{"formula": "Ni4Ta3", "sg": "I4/mmm", "xc": "r²SCAN", "lattice constant a [Å]": 3.143, "lattice parameter c [Å]": 19.38, "volumetric mass density [g/cm3]": 13.49, "average distance from each atom to its closest neighbor [Å]": 2.574, "distance from tantalum to the closest atom in its first coordination shell [Å]": 2.574, "longest Ta–X distance (X = first-shell neighbor) [Å]": 3.144}